{"formula": "freestanding rutile-type TiO₂ (P42/mnm) nanosheet with (101) faces and a thickness of 6 cation layers", "case": "1:1 replacement of oxygen by NH, 2 per side in a 50 Å² (2×1) cell", "xc": "r²SCAN on r²SCAN+rVV10 geometries", "remark": "not checked against measurements; these methods wrongly put other TiO2 phases below rutile", "energy relative to the bulk rutile (P42/mnm) phase and free NH3 and H2O at 0 K [meV per cation]": 405.2}